Mg4Au2In(10-11) surface [R-3m, no. 166] (7.9-Å-thick slab) was studied in rev-vdW-DF2, where its work function equals 3.63 eV.